Sc3AlN4 [Pmmm], neutral Sc-on-Al antisite, under +0.75% of biaxial strain in the (100) plane ({110} on the underlying cubic axes), 32-atom cell by DFT-PBEsol => calculated highest occupied to lowest unoccupied eigenvalue gap 0.114 eV
Ru2PtCoAl2 [P4mm], (110) surface, 4.1 Å film by DFT-PBE => WF 4.9 eV
BeCd4Se2Te3 (010) [Cm], 4.3 Å thick by DFT (r2SCAN) => mean nearest-neighbor separation 2.500 angstrom, separation of the film's two opposite outermost atomic planes 3.336 angstrom, closest atom–atom distance 2.154 angstrom
galena (lead sulphide), Sb at the S position (SbS), 1 of 16 replaced by DFT-PBE => energy of substitution 2.0 eV